Simulation summary

amorphous Al2O3 on amorphous InGaZnO4, O atom (bonded to 1 H at 0.97 Å, 1 Zn at 2.15 Å and 2 In at 2.30 to 2.40 Å; bonded to the added H; 6.9 Å into the amorphous InGaZnO4 from the other interface) at an O vacancy with added 2 H (charge +2; 6.8 Å into the amorphous InGaZnO4 from the interface) in a stack; HSE06 (remark: one small model of the interface; includes a wider rearrangement of the stack; atoms move off their sites); q_IAO(O) in the ground state: -0.85 e
HfO2/SiO2 on Si0.75Ge0.25(001) strained to Si, O atom (bonded to 2 Si at 1.61 to 1.63 Å with an angle of 148°; 2.1 Å from the defect's centre; at the Si0.75Ge0.25/SiO2 interface at the channel's lower face) at a Si dangling bond (backed by two Ge and one O) with added Cl (charge 0; 0.5 Å into the amorphous SiO2 from the Si0.75Ge0.25/SiO2 interface at the channel's lower face) in a stack; HSE06 (remark: one small model of the interface; the alloy is an ordered stand-in); q_IAO(O) in the ground state: -0.90 e
nitridated SiO2 on Si0.75Ge0.25(110) strained to Si, O atom (bonded to 2 Si at 1.61 to 1.64 Å with an angle of 159°; 3.1 Å from the defect's centre; 0.7 Å into the amorphous SiO2 from the interface) at a Si dangling bond (backed by two Si and one Ge) (charge 0; spin moment 1 μB; 0.7 Å into the Si0.75Ge0.25 from the interface) in a stack; HSE06 (remark: one small model of the interface); q_IAO(O) in the ground state: -0.90 e
(001)-oriented monoclinic HfO2 on amorphous SiO2, O atom (bonded to 1 H at 0.98 Å, 1 Si at 1.67 Å and 1 Hf at 2.39 Å; bonded to the added H; 0.8 Å into the amorphous SiO2 from the interface) at interstitial H (charge +1; 1.7 Å into the amorphous SiO2 from the interface) in a stack; HSE06 (remark: one small model of the interface); q_IAO(O) in the ground state: -0.80 e
HfO2 on InGaZnO4 (both amorphous), O atom (bonded to 3 Zn at 1.92 to 2.09 Å and 1 In at 2.10 Å; 2.9 Å from the defect's centre; 0.2 Å into the amorphous InGaZnO4 from the interface) at an O vacancy with added F (charge +1; 0.9 Å into the amorphous InGaZnO4 from the interface) in a stack; HSE06 (remark: one small model of the interface; includes a wider rearrangement of the stack); q_IAO(O) in the ground state: -1.21 e
Al2O3 on Ge(001), O atom (bonded to 1 Ge at 1.84 Å and 2 Al at 1.85 to 1.92 Å; 1.8 Å from the defect's centre; 1.5 Å into the amorphous Al2O3 from the interface) at a Ge dangling bond (backed by three Ge) (charge +1; 0.3 Å into the Ge from the interface) in a stack; HSE06 (remark: one small model of the interface; includes a wider rearrangement of the stack); q_IAO(O) in the ground state: -0.79 e
Al2O3 on SiO2 (both amorphous), O atom (bonded to 2 Si at 1.60 to 1.64 Å with an angle of 123°; 2.7 Å from the defect's centre; 2.3 Å into the amorphous SiO2 from the interface) at interstitial H (charge -1; 4.5 Å into the amorphous SiO2 from the interface) in a stack; HSE06 (remark: one small model of the interface); q_IAO(O) in the ground state: -0.92 e
Hf0.5Zr0.5O2 on SiO2 (both amorphous), O atom (bonded to 1 H at 0.97 Å and 3 Zr at 2.23 to 2.36 Å; bonded to the added H; 5.4 Å into the amorphous Hf0.5Zr0.5O2 from the interface) at interstitial H (charge +2; spin moment 1 μB; 5.0 Å into the amorphous Hf0.5Zr0.5O2 from the interface) in a stack; HSE06 (remark: one small model of the interface); q_IAO(O) in the ground state: -0.78 e
HfO2 on InGaZn4O7 (both amorphous), O atom (bonded to 1 H at 0.98 Å, 1 Zn at 1.95 Å and 1 Hf at 2.15 Å; bonded to the added H; 0.2 Å into the amorphous HfO2 from the interface) at an O vacancy with added H (charge +3; 1.0 Å into the amorphous HfO2 from the interface) in a stack; HSE06 (remark: one small model of the interface; includes a wider rearrangement of the stack; atoms move off their sites; the passivant doesn't stay bonded at the defect); q_IAO(O) in the ground state: -0.92 e
SiO2 on GaN(1-100), O atom (bonded to 1 Si at 1.60 Å and 1 Ga at 1.83 Å with an angle of 124°; 3.6 Å from the defect's centre; 0.7 Å into the amorphous SiO2 from the interface) at an N vacancy with added 2 H (charge +1; 0.3 Å into the amorphous SiO2 from the interface) in a stack; HSE06 (remark: one small model of the interface; atoms move off their sites; a lower structure may be missing); q_IAO(O) in the ground state: -0.87 e
SiO2 on the polar faces of 4H-SiC, O atom (bonded to 2 Si at 1.61 to 1.62 Å with an angle of 156°; 3.1 Å from the defect's centre; 2.0 Å into the amorphous SiO2 from the interface at the C face (000-1) of 4H-SiC) at a C dangling bond (backed by three Si) with P in place of the C (charge 0; 0.3 Å into the 4H-SiC from the interface at the C face (000-1) of 4H-SiC) in a stack; HSE06 (remark: one small model of the interface); q_IAO(O) in the ground state: -0.91 e
amorphous Al2O3 on amorphous In3GaZn2O8, O atom (bonded to 3 Al at 1.75 to 1.86 Å; 2.6 Å from the defect's centre; 4.9 Å into the amorphous Al2O3 from the interface) at an O vacancy with added H (charge +3; 4.7 Å into the amorphous Al2O3 from the interface) in a stack; HSE06 (remark: one small model of the interface; includes a wider rearrangement of the stack; atoms move off their sites; the passivant doesn't stay bonded at the defect); q_IAO(O) in the ground state: -0.90 e
amorphous HfO2 on amorphous In2O3, O atom (bonded to 1 S at 1.51 Å and 2 Hf at 2.27 to 2.35 Å; bonded to the added S; 1.5 Å into the amorphous HfO2 from the interface) at an O vacancy with added S (charge +6; 2.2 Å into the amorphous HfO2 from the interface) in a stack; HSE06 (remark: one small model of the interface; includes a wider rearrangement of the stack); q_IAO(O) in the ground state: -0.79 e
a-Al2O3/(-201) β-Ga2O3 heterostructure, O atom (bonded to 3 Al at 1.76 to 2.04 Å; 1.7 Å from the defect's centre; 3.5 Å into the amorphous Al2O3 from the interface) at an O vacancy (charge +2; 1.9 Å into the amorphous Al2O3 from the interface) in a stack; HSE06 (remark: one small model of the interface; the glass has partly ordered); q_IAO(O) in the ground state: -0.89 e
Hf0.5Zr0.5O2/SiO2/(001) Si heterostructure, O atom (bonded to 3 Zr at 2.07 to 2.38 Å and 1 Hf at 2.15 Å; 2.4 Å from the defect's centre; 2.7 Å into the amorphous Hf0.5Zr0.5O2 from the SiO2/Hf0.5Zr0.5O2 interface nearest the channel's lower face) at an O vacancy (charge 0; 0.9 Å into the amorphous Hf0.5Zr0.5O2 from the SiO2/Hf0.5Zr0.5O2 interface nearest the channel's lower face) in a stack; HSE06 (remark: one small model of the interface); q_IAO(O) in the ground state: -0.79 e